Crystal & Space group & Theory & Result \\
\hline
YAg2F6 & Immm & r²SCAN & net magnetization 0.094 T; spin polarisation P(E_F) -100 % \\
C20H6F8N6O6 & P-1 & r2SCAN+rVV10 & occupation n_2p per N atom 3.7; VBM-referenced center of mass of the occupied N 2p partial DOS -3.51 eV; occupation n_2p per F atom 5.2; VBM-referenced center of mass of the occupied F 2p partial DOS -5.90 eV \\
RbLiNpBr5 & C2/c & r2SCAN+rVV10 shifted to the HSE06 gap & refractive index (589 nm, 7° from c) 1.71; refractive index nearly perpendicular to (100) at a wavelength of 589 nm 1.73; index of refraction along b at a wavelength of 589 nm 1.75 \\
CsKGeBr4 & I4mm & HSE & computed bandgap 1.7 eV \\
VNi2Ru & P4/mmm & r²SCAN & net magnetic moment μ 0.2 Bohr magnetons per atom \\
MgZrIr2 & Fm-3m & r²SCAN & ΔH_f -0.8 eV/atom \\
RbGd2AgS4 & Cmcm & r2SCAN+rVV10 & net magnetic moment μ 0.0 Bohr magnetons per atom \\
InNb2F11 & Ibam & r2SCAN with spin–orbit coupling & spin splitting ΔE_VB 0.00 meV; linear-in-k valence-band spin-splitting parameter 0.00 eV Å; conduction band spin-splitting energy 0.00 meV; linear spin-splitting coefficient of the conduction band 0.00 eV Å \\